DFT results

## amorphous SiO2 with 4.1 OH per nm², carrying the product of O-H* + Mo(cht)(CO)3 → O-Mo(CO)3(cht·H)*, reaction Mo(CO)3(cht·H)* + H2 → MoH(CO)3* + cht·H2, in-plane cell area 1.45 nm², pressure of the gas 10 Pa
transition-state theory on r²SCAN+rVV10 results
remark: not checked against measurements; one patch of a glass that a learned potential made; the slab has a lower form
log10 of the desorption rate constant of the gaseous product in s⁻¹ at 250 °C: 8.5
decadic logarithm of the reaction probability per incident molecule at 250 °C: -13.2